{"compound": "Mg2ZrTiO6", "space_group": "Amm2", "method": "RPBE", "E_f [eV atom⁻¹]": -2.7}
{"compound": "Nd2Ni17C3", "space_group": "R-3m", "method": "DFT-PBE", "E_f [eV atom⁻¹]": -0.1}
{"compound": "Zn2AsI", "space_group": "R3m", "method": "PBE+D3(BJ)", "E_f [eV atom⁻¹]": -0.3}
{"compound": "khatyrkite (Al2Cu)", "method": "optB86b-vdW", "E_f [eV atom⁻¹]": -0.2, "experimental value": "formation enthalpy -9.75 kcal/mol (298 K)"}
{"compound": "FeIrPtNi", "space_group": "P2/m", "method": "SevenNet-0 (machine-learned potential)", "remark": "not the ground state", "E_f [eV atom⁻¹]": 0.0}
{"compound": "Al2TaNbO8", "space_group": "Immm", "method": "MACE-MPA-0 (machine-learned potential)", "E_f [eV atom⁻¹]": -3.0}
{"compound": "PbVCO", "space_group": "P3m1", "method": "rev-vdW-DF2", "E_f [eV atom⁻¹]": -0.5}
{"compound": "Ta3Al5", "space_group": "Pmmm", "method": "PET-MAD-S 1.6 (machine-learned potential)", "E_f [eV atom⁻¹]": -0.3}
{"compound": "δ-tungsten mononitride", "space_group": "P-6m2", "method": "PET-OMat-S (machine-learned potential)", "E_f [eV atom⁻¹]": -0.2, "experimental value": "formation enthalpy -24.5 kJ/mol, or -0.127 eV/atom (δ, WC-type, 298 K)"}
{"compound": "AgCd2AlO4", "space_group": "P2/m", "method": "DFT-PBEsol", "E_f [eV atom⁻¹]": -1.3}
{"compound": "Al4P3As", "space_group": "Cm", "method": "PBE+D3(BJ)", "remark": "doubtful: it includes the strain energy of another functional's geometry", "E_f [eV atom⁻¹]": -0.5}
{"compound": "Mn2Ni3O8", "space_group": "C2/m", "method": "PBE+U", "E_f [eV atom⁻¹]": -1.3}
{"compound": "zinc metastannate", "space_group": "C2/m", "method": "DFT-PBEsol", "E_f [eV atom⁻¹]": -1.6}
{"compound": "FeCo2Pt", "space_group": "Pmmm", "method": "PET-OMat-S (machine-learned potential)", "E_f [eV atom⁻¹]": 0.0}
{"compound": "MnSbS3", "space_group": "C2/m", "method": "rev-vdW-DF2", "E_f [eV atom⁻¹]": -0.4}
{"compound": "Tm6Co6Sb17", "space_group": "I-43m", "method": "DFT-PBE", "E_f [eV atom⁻¹]": -0.2}